Within DD-r²SCAN, sodium incorporated on the calcium sublattice adjacent to sodium incorporated on the calcium sublattice (Na_Ca–Na_Ca) in fluorite calcium fluoride (in its lowest form at each charge) (remark: the spin is unsure; the supercell may bias an open shell's anisotropy; not checked against measurements) is found to have a lowest principal value of the elastic dipole (positive if it expands the crystal) (charge 0) of -1.5 eV, a middle principal value of the elastic dipole (positive if it expands the crystal) (charge 0) of 2.7 eV and a highest principal value of the elastic dipole (positive if it expands the crystal) (charge 0) of 5.6 eV. polar orthorhombic (Pca21) Hf0.75Zr0.25O2 with Al on 6.25% of the cation sites and compensating vacancies on 1.56% of the O sites (stress-free, one quasi-random Hf23Zr7Al2O63 cell, single domain, axis 1 the long one and 3 along the polarization as counted from fluorite) was studied in LDA (remark: not checked against measurements), where its piezoelectric constant e33 equals -1.44 C/m², its piezoelectric constant e31 equals -1.33 C/m², its piezoelectric constant e32 equals -1.59 C/m², its piezoelectric constant e15 equals -0.27 C/m² and its piezoelectric constant e24 equals 0.92 C/m². The band of the bend of CH bonded to two C and Hf (the 4th highest in wavenumber of 5 such; 5 modes per cell) at the reacting site after the step N-H* + Hf(MeCp)2Me(OMe) → N-Hf(MeCp)2(OMe)* + CH4 on β-Si3N4(0001) functionalized with NH2 at 6.0/nm² and NH at 6.0/nm² (1.5 nm² cell) was studied in PBEsol (remark: not checked against measurements; the product may have lower forms), where its infrared intensity (per cell, field normal to the surface) equals 18 km/mol. Within ωB97M-V/SMD//B3LYP-D4, aqueous-phase Si–O bond scission in the SiO2 cluster model SiF3-OSiH3 by CH3COOH (3 further explicit waters, etchant at 1 mol/L, associative path) (remark: this method missed its lab check; the change with temperature is unreliable) is found to have a Gibbs energy barrier at 80 °C (largest rise from the reactants or any minimum reached first) of 60.8 kJ/mol and a log10 of the Eyring rate per bond in s⁻¹ (80 °C, 1 mol/L of etchant) of 3.9. Within HSE06 on r²SCAN+rVV10 geometries, antipolar orthorhombic (Pbca) Hf0.5Zr0.5O2 co-doped with 6.25 cat.% Al and 6.25 cat.% P (stress-free, one quasi-random Hf14Zr14Al2P2O64 cell) (remark: not checked against measurements) is found to have an energy relative to the polar Pca21 phase of 42.9 meV per formula unit. Within r2SCAN, an In atom (bonded to 5 O; to 6 O without the defect; 2.20 Å from the defect) at an O vacancy (charge +2; the missing O was bonded to 3 In and 1 Zn; nearest metals In at 2.2 Å, In at 2.3 Å, Zn at 2.7 Å, In at 2.7 Å and In at 3.4 Å) in a-In-Zn-O (cation ratio In:Zn = 5:1) (remark: not checked against measurements; a learned potential made the glass; without the cell's charged background, about 0.2 eV higher per unit of positive charge; with the core hole its sign may differ) is found to have an initial-state In 1s binding-energy shift (relative to its element's mean in the defect-free film) of -0.12 eV and an initial-state In 1s binding-energy shift (relative to the same atom without the defect) of 0.13 eV. Within PBEsol, wurtzite GaN with Zn on 16.7% of the cation sites and Si on 16.7% of the cation sites ((0001) film at -2% biaxial strain, one quasi-random Ga32Zn8Si8N48 cell, uniform polarization reversal through the layered hexagonal structure) (remark: not checked against measurements) is found to have a switching barrier of 605.0 meV per formula unit, an energy of the reversed state relative to the start, with the dopants left in place of 1.9 meV per formula unit and a spontaneous polarization (half the charge switched along c) of 145.3 μC/cm². a regular Si-Si bond with added H and OH near the interface of Si4O5N2 on Si(001) (0.1 Å into the amorphous Si4O5N2 from interface 2) was studied in HSE06 (remark: one site in one model; shallow levels aren't counted; a lower structure may be missing; its depth differs with its charge), where its stable charge across the gap of Si equals 0.00 e. Within transition-state theory on r²SCAN+rVV10, the reaction B-C + CH3OH → B-OCH3 + H-C of one molecule with one B-C bond in amorphous SiBCN with 8% H (modelled as Si28B24N54C8H10) (at one 1.6 Å bond picked as typical, with the attacked B bonded to 2 N and 1 C, and the leaving C to 4 B at angles of 108°, 118° and 119° to the bond) (remark: not checked against measurements; the glass is a bond-switching model; this glass's gap and easiest reactions may be those of defects; no tunnelling or back reaction) is found to have a log10 of the rate constant in s⁻¹ (once the molecule is beside the bond, 400 °C) of -5.8, a log10 of the rate per bond in s⁻¹ (in equilibrium with the gas at 1 bar, 400 °C) of -7.2, a log10 of the rate constant in s⁻¹ (once the molecule is beside the bond, 900 °C) of 0.9 and a log10 of the rate per bond in s⁻¹ (in equilibrium with the gas at 1 bar, 900 °C) of -2.8. the transition state of the gas-phase ligand exchange SiH(N(CH3)2)3 + Si2H6 → SiH2(N(CH3)2)2 + CH3N(CH3)SiH2SiH3 (singlet path) was studied in ωB97X-D3(BJ), where its Si-N distance (forming bond) equals 1.97 Å and its Si-N Mayer bond order (forming bond) equals 0.61. the dissociation of adsorbed N2H4 into adsorbed NH2NH and H on N(CH3)2-precovered Mo(110) (4.5 N(CH3)2 per nm²) (1.12 nm² cell) was studied in harmonic transition-state theory on rev-vdW-DF2 (remark: this method missed its lab check on clean surfaces' barriers; the layer rearranges into a higher form than its reference, and a lower one may exist), where its log10 of the forward rate constant in s⁻¹ (200 °C) equals 9.3, its log10 of the forward rate constant in s⁻¹ (300 °C) equals 9.8, its log10 of the forward rate constant in s⁻¹ (400 °C) equals 10.2 and its log10 of the backward rate constant in s⁻¹ (300 °C, per site at unit coverages) equals -1.1. Within DD-r²SCAN, a vacancy of Ti in rutile TiO2 (P42/mnm) (net spin 2 μB at charge 0 and 1 μB at charge -1) (remark: one charge is never the lowest (negative U); depends on the cell's size; such values missed their lab check) is found to have a relaxation energy (charge -1, from the geometry of charge 0) of 1.64 eV. the gas-phase reaction RuCl2(CO)3 + HI → RuClI(CO)3 + HCl was studied in r²SCAN-D4//ωB97X-D3(BJ) (remark: the same calculation in ωB97M-V missed its lab check on transition metals' reaction enthalpies), where its reaction enthalpy at 298 K equals -30.4 kJ/mol. Within HSE06, magnesium incorporated on the silicon sublattice adjacent to arsenic incorporated on the silicon sublattice (Mg_Si–As_Si) in 4H-silicon carbide (No. 186) (4H polytype, charge 0, spin 1/2, on the quasi-cubic site of Si and the quasi-cubic site of Si, about C1 symmetry, nucleus: C with 4 Si at 1.88 to 1.90 Å, 2.87 Å from the atom with the most spin, the lower in isotropic coupling's size of 2 such) is found to have an isotropic ¹³C hyperfine coupling a of 16.6 MHz, an axial ¹³C hyperfine coupling b (A∥ = a + 2b) of 6.76 MHz, a net spin on the atom (in its Voronoi cell) of 0.061 electrons, a net s spin on the atom (in its PAW sphere) of 0.004 electrons and a net p spin on the atom (in its PAW sphere) of 0.036 electrons. A C atom (bonded to 3 H and Si; one of 3 alike) of intact adsorbed SiMe3Cl on bare amorphous Al2O3 (coverage 0.90 per nm²) was studied in r²SCAN on r²SCAN+rVV10 geometries (remark: one small patch, and a learned potential made the glass; at best metastable, as a reacted form is lower), where its Bader charge of C (ground state) equals -0.77 e, its Bader charge of C (with the core hole, counting its charge) equals -1.44 e, its adsorbate's gain of Bader electrons with the core hole (which overstates the charge transfer) equals 0.06 and its range of the initial-state C 1s shifts over the like atoms (highest less lowest) equals 0.38 eV. An O atom (bonded to 2 Ga and 1 Zn at 1.87 to 2.02 Å) in amorphous In-Ga-Zn oxide (In:Ga:Zn = 1:1:4) (defect-free, quenched sample 6) was studied in r²SCAN with semicore states (remark: such values missed their lab check; a learned potential made the glass), where its quadrupole coupling C_Q of ¹⁷O equals 4.49 MHz. Within transition-state theory with Eckart tunneling on ωB97M-V//ωB97X-D3(BJ), the gas-phase ligand exchange NbH3Cp2 + Zn(C2H5)2 → NbH2(C2H5)Cp2 + ZnH(C2H5) (remark: not checked against measurements) is found to have a log10 of the rate constant in cm³ molecule⁻¹ s⁻¹ (100 °C, high-pressure limit) of -34.8, a log10 of the rate constant in cm³ molecule⁻¹ s⁻¹ (200 °C, high-pressure limit) of -30.7, a log10 of the rate constant in cm³ molecule⁻¹ s⁻¹ (300 °C, high-pressure limit) of -28.0 and a log10 of the rate constant in cm³ molecule⁻¹ s⁻¹ (400 °C, high-pressure limit) of -26.1. Within harmonic transition-state theory on r²SCAN+rVV10//rev-vdW-DF2, the bond scission of adsorbed CCHCH2CHCCHCHC that gives CCHCHCHCCHCHC* and H* on platinum (111) (remark: the same calculation in rev-vdW-DF2 missed its lab check on barriers) is found to have a log10 of the forward rate constant in s⁻¹ (200 °C) of 2.9, a log10 of the forward rate constant in s⁻¹ (300 °C) of 4.7, a log10 of the forward rate constant in s⁻¹ (400 °C) of 6.0 and a log10 of the backward rate constant in s⁻¹ (300 °C, per site at unit coverages) of 3.7. the reaction Al(CH3)2Cl* → Al(CH3)Cl* + CH3* on Al-terminated RuAl(100) precovered with 2.5 (EtCp) per nm² (1.61 nm² cell) was studied in r²SCAN+rVV10//rev-vdW-DF2 (remark: the same calculation in rev-vdW-DF2 missed its lab check on clean surfaces' barriers; the barrier may be too high, as the path starts above the reactants' lowest state; the saddle has no imaginary mode on a rigid slab; the layer rearranges into a higher form than its reference, and a lower one may exist; the search may have missed a lower arrangement of the layer), where its activation barrier from the adsorbed reactant equals 1.32 eV and its energy of the transition state relative to the gas-phase reactant equals 0.16 eV. Within PBEsol, NbAl3 (I4/mmm) (D022 structure, in tension along [111], other stresses relaxed) (remark: not checked against measurements; in r2SCAN an instability sets in before the peak) is found to have an engineering tensile strain at the peak stress of 20 %. The reaction In-O-H* + SiCl4 → In-O-SiCl3* + HCl (next cycle's ligand exchange; following O-H* + InMe3 → O-InMe2* + CH4 and then O-InMe2* + H2O → O-InMe(OH)* + CH4 and then O-InMe(OH)* + H2O → O-In(OH)2* + CH4; the grafted In is bonded to one O and one OH of the surface) on α-cristobalite SiO2(101) with 4.9 single silanols per nm² (1.63 nm² cell) was studied in HSE06-D3(BJ)//r²SCAN+rVV10 with a ωB97M-V cluster correction (remark: not checked against measurements; other bonds change too; the starting surface has a lower form), where its reaction energy (from the separated reactants to the separated products) equals -0.59 eV, its reaction energy (from the separated reactants to the adsorbed products, before desorption) equals -1.03 eV and its desorption energy of the gaseous product equals 0.44 eV. Within LC-ωPBE-D3(BJ)/SMD//B3LYP-D4, Ge–O bond cleavage of the Ge(GeH3)3–OGeH3 cluster (native GeOx model) by H3PO4 in water (3 further explicit waters, etchant at 1 mol/L, associative path) (remark: this method missed its lab check) is found to have a Gibbs energy of the reactant complex relative to the separated reactants (25 °C) of 3.6 kJ/mol, a Gibbs energy of the first transition state relative to the separated reactants (Ge-O forms, 25 °C) of 52.8 kJ/mol, a Gibbs energy of the intermediate relative to the separated reactants (adduct, 25 °C) of 20.4 kJ/mol and a Gibbs energy of the product complex relative to the separated reactants (25 °C) of -6.8 kJ/mol. Hf(CH3O)(MeCp) adsorbed on Si-terminated HfSi(210) (axes b < c < a) was studied in rev-vdW-DF2, where its net Bader charge on the adsorbate equals 0.27 e, its work function change on adsorption (one adsorbate per 1.07 nm²) equals -1.07 eV and its highest harmonic wavenumber of the adsorbate equals 3143 cm-1. Within RPBE on rescaled r²SCAN geometries, a freestanding 0.78-nm-thick (101)-oriented thin film of ditantalum silicide (Ta2Si) (No. 140) (12 atomic layers, both faces Ta-terminated and cut 0.34 Å above the next Si layer) (remark: not checked against measurements) is found to have an excess energy over the bulk crystal (0 K) of 0.626 eV/atom and an excess energy per nominal surface area (0 K) of 2.40 J/m².